First-principles data

Within B3LYP-D4/C-PCM, the third intermediate in the aqueous cleavage of the Si-N bond of Si(NH2)2(OH)-NHSiH3 (a cluster model of silicon nitride) by H2O2 (keeping its O-O bond) (3 further explicit waters, etchant at 1 mol/L, associative path; at this point: adduct) is found to have a length of the Si–N bond to the leaving group of 1.987 Å.
Within DD-RSH-CAM, a Mg(In) center in ordered In0.125Al0.875N [Cm] (ordered phase of the alloy) (remark: a further charge may be stable; this method missed its lab check) is found to have a maximum stable charge state of 0.00 e and a lower limit of the stable charge states of -1 e.
Within a mean-field microkinetic model on RPBE//rev-vdW-DF2 (worse than guessing on published processes), Mo deposition on an Mo(321) substrate by thermal ALD with sequential exposures to Mo(CO)6 and then NH3 (doses: 10 Pa for 2 s then 100 Pa for 10 s, with 5 s purges) (remark: this model missed its lab check; every site acts as a step edge in the model; the model has no sink for the precursor's carbon, so any that stays limits growth; saturation is unsure, as dense layers rebuild the surface; unlimited, CVD-like growth from an endless supply of gas, with solid Mo2C favoured; the precursor alone deposits more if its residues can form a compound) is found to have a net growth per cycle (GPC) of Mo at 100 °C of 99 atoms/nm².
Within r2SCAN ΔSCF on r2SCAN+rVV10 geometries, a surface O atom (bonded to 2 H and Zr; donating an H bond to O, donating an H bond to S; 0.6 Å above the adsorbate-free surface's top heavy atom) beside reacted H2S (split into SH (on Zr) and H (on O)) on ZrO2(-111) (monoclinic, hydroxylated, bridging OH at 4.5 nm⁻²) (surface concentration Γ = 0.75 nm⁻²) (remark: its lab check passed, but had no case like this; other products may be lower) is found to have an O 1s core-level binding energy (CLBE, from the surface's pre-adsorption vacuum level, aligned to one measured peak) of 537.83 eV, an O 1s core-level shift with respect to the substrate line of 3.17 eV, an initial-state O 1s chemical shift referenced to the substrate signal of 1.28 eV and an O 1s final-state shift vs. the substrate line of 1.89 eV.
Within r2SCAN+rVV10//rev-vdW-DF2, the reaction C2H2* → 2 CH* on Ir(111) (remark: not checked against measurements) is found to have a reaction energy for separately adsorbed reactants and products of -0.71 eV.
the product complex of the gas-phase reaction Al(CH3CH(CH3)O)(CH3)2 + Si(OH)2(OSiH3)2 → Al(OSi(OH)(OSiH3)2)(CH3)2 + CH3CH(CH3)OH (singlet; second reactant: a molecular model of a geminal silanol; surface modeled: silica) was studied in ωB97X-D3(BJ), where its distance between the H and O atoms that become bonded in the reaction equals 0.99 Å and its Mayer bond order of the new H–O bond made by the reaction equals 0.88.
Within RPBE + dilute-defect thermodynamics with r2SCAN vibrations, a V(Cu) center in Cu2Al3 [P-3m1] (remark: the same calculation in r2SCAN missed its lab check on diffusion in compounds) is found to have a log10 of the equilibrium defect concentration per lattice site at 400 °C in the stoichiometric crystal of -1.4, a log10 of the equilibrium defect site fraction (per lattice site) at 400 °C, 0.2 at.% Al excess of -1.4 and a log10 of the equilibrium defect site fraction (per lattice site) at 400 °C, 0.2 at.% Cu excess of -1.5.
Within PBE0-D3(BJ), the gas-phase reaction Mo(NEt2)6 + NH3 → Mo(NH2)(NEt2)5 + HNEt2 (remark: not checked against measurements; a species has a lower, rearranged form) is found to have a molar enthalpy of reaction, Δ_rH_m, at 298 K of -16.1 kJ mol⁻¹ and a ΔS(298 K, 1 bar) for the reaction of 60 J/(mol K).
the conversion of the SiH2OC(CH3)(CHC(CH3)(O)) adsorbate to acetylacetonate and SiH2 adspecies at the Si-terminated (111) face of NiSi2 (acac: acetylacetonate) was studied in r2SCAN+rVV10//rev-vdW-DF2 (remark: not checked against measurements), where its reaction energy for separately adsorbed reactants and products equals 0.70 eV.
Within B3LYP-D4/C-PCM, the intermediate in the aqueous cleavage of the Si-O bond of Si(OSi(OH)3)2(OH)-OSi(OH)3 (a cluster model of SiO2) by HF (3 further explicit waters, etchant at 1 mol/L, associative path; at this point: adduct) is found to have a length of the Si–O bond to the leaving group of 1.665 Å, a silicon–fluorine distance in the new bond of 1.811 Å and an entering group–reaction centre–leaving group bond angle of 87 deg.
Within DFT (r2SCAN), an O atom (bonded to 1 In and 2 Ga; 2.62 Å from the defect) at interstitial H (charge -1; as H on metal; nearest metals In at 1.8 Å, In at 2.0 Å, Ga at 3.3 Å, Ga at 3.4 Å and Ga at 3.5 Å) in amorphous In-Ga oxide (In:Ga = 3:1) (remark: not checked against measurements; a learned potential made the glass; usually not the lowest form at this charge; includes a lasting rearrangement of the glass; without the cell's charged background, about 0.2 eV higher per unit of positive charge; with the core hole its sign may differ) is found to have an initial-state O 1s core-level binding energy shift relative to the O average in the defect-free film of 0.32 eV and a change in the atom's initial-state O 1s binding energy on introducing the defect of 0.14 eV.
the H2O/GaAs(110) adsorption system with a bare substrate (adsorbed without dissociation, 0.74/nm²) was studied in r2SCAN+rVV10, where its net QTAIM charge of the adsorbate equals 0.00 e and its shift in the local vacuum level above the surface upon adsorption equals -0.11 eV.
Within hybrid DFT (HSE06), Al on Zr's site in a stack of monoclinic ZrO2(010) between TiN(001) electrodes (10.7 Å from the electrode's outer plane at interface 2, in the monoclinic ZrO2, at a site bonded to 7 O, 9.2×10¹³ per cm²) (remark: one site in one model; includes a wider rearrangement of the stack; a hybrid's energy for a metal is a doubtful reference; not checked against measurements) is found to have a ΔE_f at the electrode E_F, fcc Al and hcp Zr as chemical-potential references of 1.59 eV.
The etch step (*NH)(*O)SiF2 + HF(g) + H2O(g) → (*O)SiF3···*NH2 + H2O(g) (HF adding across the Si-N back bond, with H2O as the proton's relay; once the site has reacted with 1 HF) on amorphous Si2N2O with 1.7 NH2, 3.4 OH and 3.4 NH per nm² (at the Si that starts bonded to F at 1.58, F at 1.60, O at 1.62 and N at 1.68 Å, 1.18 nm² cell) was studied in r2SCAN+rVV10 (remark: one patch of a glass that a learned potential made; one site of one small amorphous model; the surface is metastable, as it has a lower form), where its Si-F distance at the transition state (a bond that the reaction forms) equals 1.88 Å, its O-H distance at the transition state (a bond that the reaction forms) equals 1.07 Å, its N-H distance at the transition state (a bond that the reaction forms) equals 1.59 Å, its fluorine–hydrogen separation in the transition state for the bond that breaks equals 1.36 Å, its oxygen–hydrogen separation in the transition state for the bond that breaks equals 1.07 Å and its lower limit of the transition-state imaginary vibrational frequency equals 335 1/cm.
wurtzite GaN alloyed with La at 16.7% of the cation sites ((0001)-oriented film at 0% biaxial strain, single Ga40La8N48 special quasirandom structure, lowest unconstrained polarization-switching path found for 48 formula units) was studied in DFT (r2SCAN) (remark: not checked against measurements), where its switching barrier E_b equals 61.6 meV per formula unit.
A random distribution of aluminum vacancies in Ru2Al3 [I4/mmm] (5% of Al sites, equivalent to 3.0 per 100 total lattice sites) was studied in DFT (PBEsol), where its N(E_F) equals 0.41 states/(eV atom).
Within HSE06 on r2SCAN geometries, O interstitial at the 90° Shockley partial dislocation in elemental silicon (Si) [Fd-3m] (Burgers vector 1/6⟨112⟩, line along ⟨110⟩, glide plane (111), core structure: glide set, with the single-period reconstruction, one defect per 15.4 Å of line) (remark: not checked against measurements) is found to have a ground-state charge of the core-segregated defect with E_F at the middle of the band gap of 0.00 e and a stable q (bulk site, E_F − E_V = E_g/2) of 0.00 e.
Within ωB97X-D3(BJ), gaseous GaMe(OH)⁺ (singlet, cation of: hydroxo(methyl)gallium) is found to have a Hirshfeld charge of the gallium atom of 0.95 e, a Hirshfeld (stockholder) charge of the coordinated methyl group of 0.14 e and a charge on the hydroxy group from Hirshfeld population analysis of -0.09 e.
Within harmonic transition-state theory on rev-vdW-DF2, the conversion of N2H4* and Cl* to NH2NH* and HCl* on the mixed Mo–N termination of β-Mo2N(001) (remark: this method missed its lab check on barriers; a lower minimum lies just before the saddle; no saddle, and the path may rise further) is found to have a 200 °C forward rate constant per site at unit coverages, log10(k/s⁻¹) of -0.9, a 300 °C forward rate constant per site at unit coverages, log10(k/s⁻¹) of 1.8 and a 400 °C forward rate constant per site at unit coverages, log10(k/s⁻¹) of 3.6.
Within LAK on r2SCAN geometries, a Ga atom (bonded to 4 O at 1.83 to 1.89 Å) in amorphous mixed oxide of indium, gallium and zinc in the atomic proportions 1:4:1 (melt-quench model no. 1, without defects) (remark: such values missed their lab check; a learned potential made the glass) is found to have a C_Q(⁷¹Ga) of -20.4 MHz.
the isolated neutral Kr–Hg diatomic system (lowest-lying state found, measured from the free-atom dissociation limit) was studied in scalar-relativistic MP2 (remark: not checked against measurements), where its interatomic potential at 1.1 Å equals 162.3 eV, its interatomic potential at 1.2 Å equals 106.6 eV, its interatomic potential at 1.3 Å equals 71.37 eV, its interatomic potential at 1.4 Å equals 48.52 eV, its interatomic potential at 1.5 Å equals 33.40 eV and its interatomic potential at 1.6 Å equals 23.24 eV.
The reaction HfCpCl3 → Hf(C5H5)Cl2* + Cl* (HfCpCl3 = trichloro(cyclopentadienyl)hafnium) at a full inhibitor layer of aniline (bound by aniline → C6H6N* + ½ H2; 1.9 per nm²) on pristine Ru(0001) (lateral cell area: 1.57 nm²) was studied in optB88-vdW//r2SCAN+rVV10 (remark: not checked against measurements; the inhibitors move aside, over an unknown barrier), where its reaction energy from the separated reactants to the adsorbed products equals -1.25 eV.
Ti on Al's site in wurtzite AlN [P63mc] (in its lowest form at each charge) was studied in DFT (r2SCAN) (remark: not checked against measurements), where its relaxation volume in charge state +1 with the Fermi level at the valence band maximum equals 3.0 Å^3, its trace of the relaxation volume tensor for q = +1, E_F at the CBM equals 9.8 Å^3, its formation energy shift per percent of tensile biaxial (001) strain, q = +1, at E_F = E_V equals 10 meV/% and its strain sensitivity of the charged-state formation energy at the VBM, q = +1, uniaxial tensile stress along [100], signed per unit tensile strain equals 4 meV/%.
the gas-phase dissociative ionization e⁻ + HfCp(NH2)3 → HfCp(NH2)2 + NH2⁺ + 2 e⁻ was studied in ωB97M-V//ωB97X-D3(BJ) (remark: not checked against measurements), where its thermochemical threshold at 0 K equals 15.53 eV.
B on Mg's site next to interstitial H in MgO [Fm-3m] (charge +2, Cs symmetry, local vibrational mode: the 4th highest of 7, a bend or wag of H across its bond to O) was studied in DFT (r2SCAN), where its harmonic wavenumber equals 944 1/cm and its harmonic vibrational frequency with the defect's ¹¹B replaced by ¹⁰B equals 946 1/cm.
Within DFT (r2SCAN), an O atom (bonded to 3 Ga; 2.81 Å from the defect) at interstitial H (charge -1; as a hydroxyl; nearest metals Zn at 2.4 Å, Ga at 2.5 Å, Ga at 2.5 Å, In at 2.7 Å and Zn at 3.2 Å) in InGaZnO4 in the amorphous phase (remark: not checked against measurements; a learned potential made the glass; metals trap two of the electrons, and in HSE06 such forms are almost never as stable as charge +1; includes a lasting rearrangement of the glass; without the cell's charged background, about 0.2 eV higher per unit of positive charge; with the core hole its sign may differ) is found to have an initial-state O 1s core-level binding energy shift relative to the O average in the defect-free film of 0.00 eV and a change in the atom's initial-state O 1s binding energy on introducing the defect of -0.04 eV.
Within DD-r2SCAN + one-dimensional multiphonon theory with HSE06 coupling, a V(O) center in cubic yttrium(III) oxide (M_tot = 0 μ_B at q = +2, M_tot = 1 μ_B at q = +1) (remark: from an extrapolated curve; other routes probably dominate; such values missed their lab check badly, and real capture can be far faster) is found to have a direct multiphonon electron capture cross-section at 300 K, charge state +2 of 1.5e-22 cm².
Within DLPNO-CCSD(T)/CBS//B3LYP-D4 plus ωB97M-V/SMD solvation with no outer waters, [Hf(OH)4(H2O)2](aq) + C2H4O3(aq) = [Hf(C2H2O3)(OH)2(H2O)3](aq) + H2O (ligand, in any protonation state: glycolate) (remark: not checked against measurements, and ωB97M-V/SMD's mean absolute error on binding constants is 8.1 log units) is found to have a log K at 25 °C of 5.5.
Within LDA on r2SCAN geometries, the (111) coherent twin boundary in carborundum (SiC) [F-43m] (rotation-type twin) (remark: not checked against measurements) is found to have a fault energy per unit area of -13.2 mJ/m².
Within r2SCAN+rVV10, the ligand transfer O* + NbF5 → O-NbF4* + F*, which hands F to a top Ti atom (originally bonded to 5 O) on clean (110) facet of rutile-structured TiO2 (lateral cell area of 1.15 nm²) (remark: sensitive to the slab's thickness) is found to have a QTAIM charge of the reacting Ti atom in the transition state of 2.40 e, a QTAIM charge of the reacting O atom in the transition state of -1.20 e, a QTAIM charge of the reacting Nb atom in the transition state of 3.06 e and a QTAIM charge of the reacting F atom in the transition state of -0.66 e.
a single oxygen vacancy with 2 extra F near the amorphous SiO2/amorphous InGaZnO4 heterointerface (model 2) (1.7 Å deep in a-SiO2, measured from interface 1) was studied in HISS (remark: one site in one model; shallow levels aren't counted), where its lowest-formation-energy charge state across the whole amorphous InGaZnO4 band gap equals 0.00 e.
An ordered monolayer of the thiol C12H10S (R-SH → RS* + ½ H2, R = biphenyl-4-yl) on clean platinum (111) surface (2-molecule cell, 4.28 molecules/nm²) was studied in rev-vdW-DF2, where its number of adsorbate–surface bonds averaged over the molecules equals 3 per molecule and its average length of the bonds between the molecule's sulfur and surface platinum equals 2.50 Å.